Simulation summary

| compound | symmetry | case | functional | result |
|---|---|---|---|---|
| As3AlN3P | P3m1 | - | r2SCAN | density of states within about 0.2 eV of the Fermi energy 0.240 states/eV per atom |
| RuPdZnGa | F-43m | - | mBEEF | density of states within about 0.2 eV of the Fermi energy 0.309 states/eV per atom; mean Fermi velocity ⟨vF⟩ 7.106 10⁵ m/s |
| Heusler HfPd2Sn | Fm-3m | -1.6% biaxial strain in the (001) plane | BEEF-vdW | density of states within about 0.2 eV of the Fermi energy 0.405 states/eV per atom; mean Fermi velocity ⟨vF⟩ 5.055 10⁵ m/s; energy relative to the unstrained structure -0.874 meV/atom; mean biaxial stress (tension positive) 0.341 GPa |
| Ti5Mg | P-6m2, hexagonal | - | LDA | density of states within about 0.2 eV of the Fermi energy 1.084 states/eV per atom |
| Ta3Co | P4/mmm | - | revTPSS | density of states within about 0.2 eV of the Fermi energy 0.906 states/eV per atom; mean Fermi velocity ⟨vF⟩ 3.854 10⁵ m/s |
| Cu3Ni | Cmmm, orthorhombic | - | LDA | density of states within about 0.2 eV of the Fermi energy 0.531 states/eV per atom; mean Fermi velocity ⟨vF⟩ 4.769 10⁵ m/s |
| Al3Ag2Ta | P4mm, tetragonal | - | PBEsol | density of states within about 0.2 eV of the Fermi energy 0.428 states/eV per atom |
| Hf2InAl | I-4m2 | - | HISS+SOC | density of states within about 0.2 eV of the Fermi energy 0.283 states/eV per atom; mean Fermi velocity ⟨vF⟩ 4.450 10⁵ m/s |
| Ni5SiP | P4/mmm | - | LDA | density of states within about 0.2 eV of the Fermi energy 0.560 states/eV per atom |
| GeSi4C | Imm2, orthorhombic | on the lattice of SnSi4C | SCAN | density of states within about 0.2 eV of the Fermi energy 0.029 states/eV per atom |
| ordered TiTa0.5Nb0.5C2 | P2/m, monoclinic | - | r2SCAN+SOC | density of states within about 0.2 eV of the Fermi energy 0.292 states/eV per atom |
| YCuAl5 | P4/mmm | - | LDA | density of states within about 0.2 eV of the Fermi energy 0.333 states/eV per atom |
| CrGa2S4 | P-3m1 | +1.5% biaxial strain in the (0001) plane, other dimensions held | r2SCAN | density of states within about 0.2 eV of the Fermi energy 0.514 states/eV per atom; spin polarization P close to the Fermi level 77.78 %; maximum local spin moment 3.662 μB |
| GaNi4Y | Cmmm, orthorhombic | - | HISS | density of states within about 0.2 eV of the Fermi energy 0.289 states/eV per atom |
| Mn2SnSe4 | Cmmm | on the lattice of Mn2SnS4 | PBEsol | density of states within about 0.2 eV of the Fermi energy 0.316 states/eV per atom; maximum local spin moment 3.798 μB |
| AuIn3Sb4 | I-42m, tetragonal | - | MS-PBEl | density of states within about 0.2 eV of the Fermi energy 0.506 states/eV per atom |
| TiCr2 | Fd-3m | -1.5% biaxial strain in the (001) plane | HSEsol | density of states within about 0.2 eV of the Fermi energy 0.329 states/eV per atom; energy relative to the unstrained structure 5.363 meV/atom; mean biaxial stress (tension positive) -4.938 GPa |
| TaLaPO | P4/nmm, tetragonal | - | HSE03+SOC | density of states within about 0.2 eV of the Fermi energy 0.337 states/eV per atom |
| In2Ni2Sb | P-3m1, trigonal | - | r2SCAN | density of states within about 0.2 eV of the Fermi energy 0.487 states/eV per atom |
| Nb3Zr4 | I4/mmm, tetragonal | on the lattice of Ta4Nb3 | HSE06 | density of states within about 0.2 eV of the Fermi energy 1.396 states/eV per atom |
| LuZr4 | I4/m | - | HSEsol | density of states within about 0.2 eV of the Fermi energy 1.144 states/eV per atom |
| InCoFeTi | F-43m, cubic | - | TPSS | density of states within about 0.2 eV of the Fermi energy 0.296 states/eV per atom; mean Fermi velocity ⟨vF⟩ 1.948 10⁵ m/s |
| Pt6MoAl | P4/mmm, tetragonal | - | PBEsol | density of states within about 0.2 eV of the Fermi energy 0.785 states/eV per atom; shear modulus (VRH average) 102.2 GPa; VRH Young's modulus 272.1 GPa; elastic stiffness coefficient c11 373.6 GPa; elastic stiffness coefficient c12 229.0 GPa; elastic stiffness coefficient c13 213.0 GPa |
| Hf3C2N | I4/mmm | - | r2SCAN+rVV10+SOC | density of states within about 0.2 eV of the Fermi energy 0.182 states/eV per atom |